At the LAK on r2SCAN geometries level, Zr-doped ZnO (P63mc, 2.78% of Zn sites substituted, 1.2×10²¹ cm⁻³) (periodic neutral impurities, r2SCAN lattice of the undoped host, spin-orbit coupling neglected) (remark: the same calculation in HSE06 missed its lab check) shows a calculated change in the band gap on doping (between the host-like band edges) of -0.022 eV.